DFT results

monoclinic HfO2 (P21/c), N on O's site next to Ti on Hf's site, charge +2, spin 1/2, on the O site with 3 Hf at a mean 2.08 Å, about C1 symmetry by HSE06 -> sum of Hf atomic spin populations 0.01 electrons, sum of N atomic spin populations 0.79 electrons, sum of O atomic spin populations 0.23 electrons, sum of Ti atomic spin populations -0.04 electrons